DFT results

tetragonal CuAl2 (I4/mcm), interstitial P diffusion, along the [001] axis of maximum diffusivity by r2SCAN + harmonic transition-state theory (remark: not checked against measurements; most of the impurity would be trapped at vacancies, so a measured diffusivity would be lower) → log10 of the diffusion coefficient in m²/s at 100 °C -12.8, log10 of the diffusion coefficient in m²/s at 400 °C -10.1, log10 of the diffusion coefficient in m²/s at 800 °C -8.8, Arrhenius activation energy E_a of diffusion at 400 °C 0.45 eV, log₁₀[D₀/(m² s⁻¹)] at 400 °C -6.7
cubic Nb (Im-3m), interstitial C diffusion by PBEsol + harmonic transition-state theory on rescaled r2SCAN geometries and vibrations (remark: the same calculation in r2SCAN missed its lab check on diffusivities) → log10 of the diffusion coefficient in m²/s at 100 °C -25.9, log10 of the diffusion coefficient in m²/s at 400 °C -17.3, log10 of the diffusion coefficient in m²/s at 800 °C -13.3, Arrhenius activation energy E_a of diffusion at 400 °C 1.43 eV, log₁₀[D₀/(m² s⁻¹)] at 400 °C -6.6
cubic W (Im-3m), interstitial B diffusion by RPBE + harmonic transition-state theory on rescaled r2SCAN geometries and vibrations (remark: the same calculation in r2SCAN missed its lab check on diffusivities) → log10 of the diffusion coefficient in m²/s at 100 °C -27.8, log10 of the diffusion coefficient in m²/s at 400 °C -18.4, log10 of the diffusion coefficient in m²/s at 800 °C -13.9, Arrhenius activation energy E_a of diffusion at 400 °C 1.58 eV, log₁₀[D₀/(m² s⁻¹)] at 400 °C -6.5
hexagonal Ru (P6_3/mmc), interstitial H diffusion, excluding tunneling effects, slowest principal axis of D, parallel to the (001) plane by PBEsol + harmonic transition-state theory on rescaled r2SCAN geometries and vibrations (remark: the same calculation in r2SCAN missed its lab check on activation energies) → log10 of the diffusion coefficient in m²/s at 100 °C -16.9, log10 of the diffusion coefficient in m²/s at 400 °C -12.1, log10 of the diffusion coefficient in m²/s at 800 °C -9.8, Arrhenius activation energy E_a of diffusion at 400 °C 0.80 eV, log₁₀[D₀/(m² s⁻¹)] at 400 °C -6.0
cubic CoSi (P2_13), interstitial O diffusion by r2SCAN + harmonic transition-state theory (remark: not checked against measurements; most of the impurity would be trapped at vacancies, so a measured diffusivity would be lower) → log10 of the diffusion coefficient in m²/s at 100 °C -21.0, log10 of the diffusion coefficient in m²/s at 400 °C -14.6, log10 of the diffusion coefficient in m²/s at 800 °C -11.6, Arrhenius activation energy E_a of diffusion at 400 °C 1.07 eV, log₁₀[D₀/(m² s⁻¹)] at 400 °C -6.6
tetragonal NbAl3 (I4/mmm), interstitial O diffusion, [001] direction, where diffusivity is lowest by PBEsol + harmonic transition-state theory on rescaled r2SCAN geometries and vibrations (remark: not checked against measurements) → log10 of the diffusion coefficient in m²/s at 100 °C -22.8, log10 of the diffusion coefficient in m²/s at 400 °C -15.3, log10 of the diffusion coefficient in m²/s at 800 °C -11.8, Arrhenius activation energy E_a of diffusion at 400 °C 1.24 eV, log₁₀[D₀/(m² s⁻¹)] at 400 °C -6.0
orthorhombic RhSi (Pnma), interstitial B diffusion, along the [100] axis of maximum diffusivity by r2SCAN+rVV10 + harmonic transition-state theory on rescaled r2SCAN geometries and vibrations (remark: not checked against measurements) → log10 of the diffusion coefficient in m²/s at 100 °C -19.0, log10 of the diffusion coefficient in m²/s at 400 °C -13.4, log10 of the diffusion coefficient in m²/s at 800 °C -10.8, Arrhenius activation energy E_a of diffusion at 400 °C 0.94 eV, log₁₀[D₀/(m² s⁻¹)] at 400 °C -6.4
hexagonal ZrB2 (P6/mmm), interstitial H diffusion, in the (001) plane, along the overall fastest direction, excluding tunneling by r2SCAN + harmonic transition-state theory (remark: not checked against measurements) → log10 of the diffusion coefficient in m²/s at 100 °C -13.2, log10 of the diffusion coefficient in m²/s at 400 °C -10.2, log10 of the diffusion coefficient in m²/s at 800 °C -8.8, Arrhenius activation energy E_a of diffusion at 400 °C 0.50 eV, log₁₀[D₀/(m² s⁻¹)] at 400 °C -6.5
TiSi2 (Fddd), F migration by the interstitial mechanism, with a the shortest axis and c the longest, in the slowest direction, along [010] by PBEsol + harmonic transition-state theory on rescaled r2SCAN geometries and vibrations (remark: not checked against measurements; most of the impurity would be trapped at vacancies, so a measured diffusivity would be lower) → log10 of the diffusion coefficient in m²/s at 100 °C -13.8, log10 of the diffusion coefficient in m²/s at 400 °C -10.7, log10 of the diffusion coefficient in m²/s at 800 °C -9.2, Arrhenius activation energy E_a of diffusion at 400 °C 0.51 eV, log₁₀[D₀/(m² s⁻¹)] at 400 °C -6.8
hexagonal Ti (P6_3/mmc), interstitial H diffusion, tunnelling ignored, direction of most rapid transport, little directional dependence by RPBE + harmonic transition-state theory on rescaled r2SCAN geometries and vibrations (remark: the same calculation in r2SCAN missed its lab check on activation energies) → log10 of the diffusion coefficient in m²/s at 100 °C -12.9, log10 of the diffusion coefficient in m²/s at 400 °C -9.8, log10 of the diffusion coefficient in m²/s at 800 °C -8.5, Arrhenius activation energy E_a of diffusion at 400 °C 0.49 eV, log₁₀[D₀/(m² s⁻¹)] at 400 °C -6.1
cubic Mo (Im-3m), interstitial O diffusion by r2SCAN + harmonic transition-state theory (remark: this method missed its lab check on diffusivities; in at least one functional the barrier is too small to resolve; rough, as the barrier is comparable to kT) → log10 of the diffusion coefficient in m²/s at 100 °C -8.5, log10 of the diffusion coefficient in m²/s at 400 °C -8.3, log10 of the diffusion coefficient in m²/s at 800 °C -8.2, Arrhenius activation energy E_a of diffusion at 400 °C 0.03 eV, log₁₀[D₀/(m² s⁻¹)] at 400 °C -8.1
cubic Pt (Fm-3m), interstitial C diffusion by PBEsol + harmonic transition-state theory on rescaled r2SCAN geometries and vibrations (remark: the same calculation in r2SCAN missed its lab check on diffusivities; run without spin, though r2SCAN would give the crystal moments) → log10 of the diffusion coefficient in m²/s at 100 °C -20.7, log10 of the diffusion coefficient in m²/s at 400 °C -14.2, log10 of the diffusion coefficient in m²/s at 800 °C -11.2, Arrhenius activation energy E_a of diffusion at 400 °C 1.07 eV, log₁₀[D₀/(m² s⁻¹)] at 400 °C -6.2
WC (P-6m2), O migration by the interstitial mechanism, in the slowest direction, within the (001) plane by r2SCAN+rVV10 + harmonic transition-state theory on rescaled r2SCAN geometries and vibrations (remark: not checked against measurements; a lower path may have been missed; most of the impurity would be trapped at vacancies, so a measured diffusivity would be lower) → log10 of the diffusion coefficient in m²/s at 100 °C -44.6, log10 of the diffusion coefficient in m²/s at 400 °C -27.2, log10 of the diffusion coefficient in m²/s at 800 °C -19.2, Arrhenius activation energy E_a of diffusion at 400 °C 2.89 eV, log₁₀[D₀/(m² s⁻¹)] at 400 °C -5.6